DFT results

With r2SCAN meta-GGA, we obtain for Ca2PbZrO6 [P-1] a ΔEf of -2.75 eV/atom. With r2SCAN+rVV10, we obtain for the neutral point defect V_S in trigonal ordered SrTe0.4S0.6 [P-3m1] (S-rich) an energy of formation of 5.38 eV. With r2SCAN meta-GGA, we obtain for orthorhombic Rh2Tm3Ge2(001) surface [Pbcm] a surface energy γ of 1.48 J m⁻². Calculations on rhombohedral Os3ReTa3Lu(11-23) surface [R-3m] with r2SCAN meta-GGA yield a surface energy γ of 2.77 J m⁻². With HSE06 hybrid DFT, we obtain for tetragonal TiLi2N2 [P4_2/nmc] a calculated minimum direct band gap of 3.62 eV. Calculations on hexagonal AlNi6Nb(0001) surface [P6_3/mmc] (no spin) with r2SCAN meta-GGA yield a surface energy γ of 2.21 J m⁻². With r2SCAN+rVV10, we obtain for Cs6NbSb3 [P21/m] a bulk elastic modulus of 16 GPa. With r2SCAN meta-GGA, we obtain for the (11-20) surface of NiAs-type IrSn [P63/mmc] a work function of 4.71 eV.